First-principles data

When the reaction HCl(g) → Cl(surface) + 1/2 H2(g) on Mo(110) precovered with 0.5 ML O in threefold hollow sites (2×1), with 14.3 Cl/nm² then adsorbed (1.12 nm² cell) is calculated with rev-vdW-DF2//r²SCAN+rVV10 (remark: r2SCAN+rVV10 missed its lab check; a rebuilt layer, which a real surface needn't reach), the mean reaction energy (from zero up to this coverage) is -0.57 eV.
We ran r²SCAN+rVV10 on a full inhibitor layer of aniline (bound by aniline + OH* → C6H6N* + H2O) on disordered RuO2 layer on Ru(0001), with 3.8 OH per nm² (a model of ruthenium's native oxide) (1.57 nm² cell, 3.8 molecules per nm²) (remark: this method missed its lab check on layers' densities and losses; one patch of a glass that a learned potential made; sensitive to the site) and found that its mean reaction energy per molecule is -0.64 eV.
When the gas-phase dissociative ionization e⁻ + GeMe3(OSiMe3) → GeMe2(OSiMe3)⁺ + CH3 + 2 e⁻ is calculated with PBE0-D3(BJ)//ωB97X-D3(BJ) (remark: not checked against measurements), the thermochemical threshold energy at 0 K is 9.50 eV.
When Ga-doped tetragonal (P42/nmc) Hf0.75Zr0.25O2 with Ga on 6.25% of cation sites and compensating vacancies on 1.56% of O sites (stress-free, one quasi-random Hf23Zr7Ga2O63 cell) is calculated with r2SCAN (remark: not checked against measurements; the tetragonal cell is distorted, and is tetragonal only on average; the cell is held, and may deform if free; the atoms moved further after the cell was relaxed, which leaves some stress), the mean optical permittivity is 4.71.
We ran PBE0-D3(BJ)//ωB97X-D3(BJ) on the gas-phase dissociative electron attachment e⁻ + BF3(SMe2) → BF2(SMe2) + F⁻ (remark: not checked against measurements) and found that its thermochemical threshold energy at 0 K is 3.74 eV.
When the NH3-induced splitting of the Si–N bond in a water-solvated silicon nitride cluster (Si(NH2)3-NHSiH3) (3 further explicit waters, etchant at 1 mol/L, associative path) is calculated with LC-ωPBE-D3(BJ)/SMD//B3LYP-D4 (remark: this method missed its lab check; the change with temperature is unreliable; ωB97M-V's Si-N barriers are far below those from measured etch rates), the log10 of the Eyring rate per bond in s⁻¹ (80 °C, 1 mol/L of etchant) is -4.2.
We ran r²SCAN+rVV10 on antipolar orthorhombic (Pbca) ZrO2 with Sr on 6.25% of the cation sites and compensating vacancies on 3.12% of the O sites, with the dopants filling adjacent cation planes in turn, normal to the polar phase's c axis (stress-free, Zr30Sr2O62 cell) and found that its mean Bader charge of Sr is 1.59 e, its mean Bader charge of Zr is 2.68 e and its mean Bader charge of O is -1.35 e.
When a-In-Ga-Zn-O (In:Ga:Zn = 1:3:6) containing an H_i defect (mean over samples) is calculated with HSE06 (relaxed in HSE06) (remark: a learned potential made the glass; not checked against measurements; the RPA puts such levels lower in energy; some of its traps are shallow in r2SCAN, and may ionise in a larger cell), the transition level below conduction band (+1/-1, between each charge's most stable site) is -0.31 eV.
When NH2 adsorbed on a free monolayer of MoS2, with one top S in 16 missing (coverage 0.72 per nm², intact) is calculated with rev-vdW-DF2//r²SCAN+rVV10 (remark: not checked against measurements), the adsorption energy (negative if bound) is -3.14 eV.
We ran r2SCAN on Mg_Ge in α-quartz GeO2 and found that its unpaired electrons (charge +4) is 0.0, its unpaired electrons (charge +3) is 1, its unpaired electrons (charge +2) is 0.0, its unpaired electrons (charge -1) is 1 and its unpaired electrons (charge -2) is 0.0.
When antipolar Pbca-Hf0.5Zr0.5O2 with 18.8% of the host cations replaced by antimony and 4.69% of the oxygen sites left vacant to compensate (stress-free, one quasi-random Hf13Zr13Sb6O61 cell) is calculated with r2SCAN (remark: not checked against measurements; the antipolar phase is strongly distorted), the shortest edge of the pseudocubic cell is 5.075 Å, the middle edge of the pseudocubic cell is 5.143 Å and the longest edge of the pseudocubic cell is 5.316 Å.
When Ti_i in rhombohedral GeTe is calculated with r²SCAN+rVV10 with HSE06 band edges (remark: a lower state may be missing; a charge may not be stable; a further charge may be stable; this method missed its lab check), the highest stable charge is 4 e.
When v_P-v_In in zinc-blende InP (space group F-43m, cubic) (in its lowest form at each charge) is calculated with DD-r²SCAN, the relaxation volume (charge 0) is -1.9 Å³, the slope of the formation energy with tensile biaxial strain in the (001) plane (charge 0) is 8 meV/%, the slope of the formation energy with tensile strain under uniaxial stress along [110] (charge 0, minimum over orientations) is -7 meV/% and the slope of the formation energy with tensile strain under uniaxial stress along [110] (charge 0, maximum over orientations) is 15 meV/%.
We ran r2SCAN on an O vacancy with added 2 F near the interface of amorphous Al2O3 on amorphous InGaZnO4 (0.7 Å into the amorphous InGaZnO4 from interface 2) (remark: one site in one model; a lower structure may be missing; not checked against measurements) and found that its binding energy (positive if bound) relative to 2 free F atoms (charge +2 before and after) is 7.75 eV, its binding energy (positive if bound) relative to 2 free F atoms (Fermi level at the VBM of amorphous InGaZnO4) is 7.75 eV, its binding energy (positive if bound) relative to 2 free F atoms (Fermi level at mid-gap of amorphous InGaZnO4) is 8.44 eV and its binding energy (positive if bound) relative to 2 free F atoms (Fermi level at the CBM of amorphous InGaZnO4) is 9.95 eV.
We ran r2SCAN on cubic Al (space group Fm-3m, cubic) (in hydrostatic tension) and found that its distance between the Al-Al neighbours that the load stretches most (at 0% mean linear strain) is 2.820 Å, its distance between the Al-Al neighbours that the load stretches most (at 0.8% mean linear strain) is 2.843 Å, its distance between the Al-Al neighbours that the load stretches most (at 2% mean linear strain) is 2.876 Å, its distance between the Al-Al neighbours that the load stretches most (at 4% mean linear strain) is 2.933 Å, its distance between the Al-Al neighbours that the load stretches most (at 6% mean linear strain) is 2.989 Å and its distance between the Al-Al neighbours that the load stretches most (at 8% mean linear strain) is 3.046 Å.
When a single NO molecule on pristine unsupported hexagonal BL SiO2 is calculated with transition-state theory on RPBE-D3(0) on r²SCAN+rVV10 geometries (remark: not checked against measurements; rough, by a factor of ten or more; no tunnelling), the log10 of the rate of crossing the barrier through the sheet in s⁻¹ (per opening, from the gas at 1 bar, 25 °C) is -7.9 and the log10 of the rate of crossing the barrier through the sheet in s⁻¹ (per opening, from the gas at 1 bar, 400 °C) is -0.7.
We ran r²SCAN+rVV10 on rescaled r²SCAN geometries on interstitial H in MoN (space group Pnma) (another low site, H next to 3 Mo and 4 N, 1.73 Å from the nearest ideal Mo site) (remark: not checked against measurements) and found that its relative energy (above r2SCAN's most stable site, which has H next to 3 Mo and 4 N; without zero-point energy) is 0.07 eV.
When P_Al in wurtzite AlN (in its lowest form at each charge) is calculated with r2SCAN (remark: not checked against measurements), the transition level above valence band (0/-2) is 4.11 eV, the pressure coefficient of the transition level's height above the valence band (0/-2) is 24 meV/GPa and the pressure coefficient of the transition level's depth below the conduction band (0/-2) is 18 meV/GPa.
We ran ωB97M-V//ωB97X-D3(BJ) on gaseous InH2Et (name: ethyldihydridoindium) and found that its change in the cation's energy on relaxing from the neutral's geometry is -1.04 eV and its change in the anion's energy on relaxing from the neutral's geometry is -0.30 eV.
We ran r²SCAN+rVV10 on Ir(111)-supported Ir3 cluster (lowest flat-lying form) and found that its shortest Ir-Ir distance within the cluster is 2.46 Å, its shortest distance to a surface Ir atom is 2.44 Å, its net Bader charge on the cluster is -0.21 e, its net Hirshfeld spin moment on the cluster is 0.0 μB and its adhesion energy against the free cluster frozen in this shape (positive if bound) is 11.32 eV.
When pseudomorphic Mo on bare WC(0001), ending in W is calculated with r²SCAN+rVV10 (remark: this method missed its lab check on wetting), the energy per atom to add monolayer 1 from the unstrained bulk metal (negative if it wets) is 0.42 eV, the energy per atom to add monolayer 2 from the unstrained bulk metal is 0.10 eV, the energy per atom to add monolayer 3 from the unstrained bulk metal is 0.31 eV, the change in surface energy from the first monolayer, against the bulk metal is 0.92 J/m² and the binding energy per atom of the first monolayer against free atoms (positive if bound) is 5.57 eV.
We ran r2SCAN on nitrogen incorporated in place of oxygen in an amorphous oxide of In, Ga and Zn in the atomic ratio 5:1:6 (at an O site originally bonded to Ga at 1.83 Å, Zn at 1.90 Å, In at 2.20 Å, Fermi level at the conduction band minimum, against ½N2 and ½O2) (remark: a learned potential made the glass; not checked against measurements, and a related check on crystals missed; a single hole may be bound too weakly; one site in one model) and found that its formation energy (charge 0) is 4.47 eV.
When Sr4Bi3 (space group I-43d) (r2SCAN structure) is calculated with r²SCAN + spin-orbit coupling + Boltzmann transport with a constant mean free path (remark: the same calculation in r2SCAN missed its lab check; without dispersion, so weakly bound layers or chains may lie too far apart), the ordinary weak-field Hall coefficient at 295 K (negative if electron-like) is 13.2 ×10⁻¹⁰ m³/C.
When an O atom (bonded to 1 In and 2 Ga at 1.88 to 2.08 Å) in melt-quenched amorphous InGaZnO4 (quench rate 3 K/ps) (defect-free, quenched sample 8) is calculated with r2SCAN (remark: such values missed their lab check; a learned potential made the glass), the quadrupole coupling C_Q of ¹⁷O is 5.51 MHz and the field-gradient asymmetry η is 0.20.